First-principles data

We ran MACE-MPA-0+D3(BJ) (machine-learned potential) on Ga5AlN6 in P31m, trigonal and found that its energy of formation is -0.79 eV per atom.